compound, symmetry, functional, result
BiIn2Te4, P4/nnc, r2SCAN+rVV10, "u_rms,∥c(Bi, 298 K) 0.137 Å; root mean square atomic displacement (Bi, ⊥ c, 298 K) 0.136 Å; u_rms,∥c(In, 298 K) 0.107 Å; root mean square atomic displacement (In, ⊥ c, 298 K) 0.148 Å; u_rms,∥c(Te, 298 K) 0.134 Å; root mean square atomic displacement (Te, ⊥ c, 298 K) 0.130 Å"
Cs2LiNbS4, P-1, r2SCAN+rVV10, "root-mean-square displacement of niobium atoms along a at 298 K 0.116 Å; √⟨u_b²⟩ of Nb at 298 K 0.129 Å; u_rms,∥c(Nb, 298 K) 0.118 Å; root-mean-square displacement of sulfur atoms along a at 298 K 0.156 Å; √⟨u_b²⟩ of S at 298 K 0.167 Å; u_rms,∥c(S, 298 K) 0.153 Å"
O3SbY3, C2/m, r2SCAN meta-GGA, "root-mean-square displacement of oxygen atoms along a at 298 K 0.086 Å; √⟨u_b²⟩ of O at 298 K 0.078 Å; u_rms,∥c(O, 298 K) 0.101 Å"
silver copper sulfide (AgCuS), Cmcm, r2SCAN meta-GGA, "root-mean-square displacement of silver atoms along a at 298 K 0.200 Å; √⟨u_b²⟩ of Ag at 298 K 0.240 Å; u_rms,∥c(Ag, 298 K) 0.130 Å; root-mean-square displacement of copper atoms along a at 298 K 0.132 Å; √⟨u_b²⟩ of Cu at 298 K 0.154 Å; u_rms,∥c(Cu, 298 K) 0.148 Å"
barium strontium titanium oxide (BaSr2TiO5), Immm, r2SCAN meta-GGA, "root-mean-square displacement of titanium atoms along a at 298 K 0.060 Å; √⟨u_b²⟩ of Ti at 298 K 0.078 Å; u_rms,∥c(Ti, 298 K) 0.067 Å; root-mean-square displacement of oxygen atoms along a at 298 K 0.092 Å; √⟨u_b²⟩ of O at 298 K 0.090 Å; u_rms,∥c(O, 298 K) 0.084 Å"
Ti5TaC6, C2/m, r2SCAN meta-GGA, "root-mean-square displacement of carbon atoms along a at 298 K 0.056 Å; √⟨u_b²⟩ of C at 298 K 0.056 Å; u_rms,∥c(C, 298 K) 0.056 Å"
ordered Sr0.5Ca0.5O2, C2, r2SCAN meta-GGA, "root-mean-square displacement of oxygen atoms along a at 298 K 0.098 Å; √⟨u_b²⟩ of O at 298 K 0.098 Å; u_rms,∥c(O, 298 K) 0.090 Å"
Ca3BiP, Pnma, r2SCAN+rVV10, "root-mean-square displacement of phosphorus atoms along a at 298 K 0.094 Å; √⟨u_b²⟩ of P at 298 K 0.099 Å; u_rms,∥c(P, 298 K) 0.100 Å"
potassium sodium aluminum oxide (K2NaAlO3), Cmme, r2SCAN meta-GGA, "root-mean-square displacement of aluminum atoms along a at 298 K 0.069 Å; √⟨u_b²⟩ of Al at 298 K 0.078 Å; u_rms,∥c(Al, 298 K) 0.069 Å; root-mean-square displacement of oxygen atoms along a at 298 K 0.103 Å; √⟨u_b²⟩ of O at 298 K 0.100 Å; u_rms,∥c(O, 298 K) 0.096 Å"
LiNdGeO4, Pbcn, r2SCAN meta-GGA, "root-mean-square displacement of lithium atoms along a at 298 K 0.096 Å; √⟨u_b²⟩ of Li at 298 K 0.132 Å; u_rms,∥c(Li, 298 K) 0.096 Å; root-mean-square displacement of neodymium atoms along a at 298 K 0.069 Å; √⟨u_b²⟩ of Nd at 298 K 0.062 Å; u_rms,∥c(Nd, 298 K) 0.063 Å"
ordered Rb1.5K0.5S, P-4m2, r2SCAN+rVV10, "u_rms,∥c(Rb, 298 K) 0.158 Å; root mean square atomic displacement (Rb, ⊥ c, 298 K) 0.158 Å; u_rms,∥c(K, 298 K) 0.165 Å; root mean square atomic displacement (K, ⊥ c, 298 K) 0.166 Å; u_rms,∥c(S, 298 K) 0.147 Å; root mean square atomic displacement (S, ⊥ c, 298 K) 0.147 Å"
barium lanthanum indium sulfide (Ba3LaInS6), R-3c, r2SCAN+rVV10, "u_rms,∥c(S, 298 K) 0.093 Å; root mean square atomic displacement (S, ⊥ c, 298 K) 0.102 Å"